[PBEsol on HSE06 geometries] 4H-silicon carbide, cadmium substituting for silicon (Cd(Si)), 4H polytype, charge 0, spin 1, on the hexagonal site of Si, about Cs symmetry, nucleus: C with 4 Si at 1.88 to 1.89 Å, 2.89 Å from the atom with the most spin: carbon-13 contact hyperfine coupling = 4.93 MHz, dipolar ¹³C hyperfine coupling constant T (A∥ = a_iso + 2T) = 2.61 MHz, integrated spin magnetization in the atom's Voronoi volume = 0.048 electrons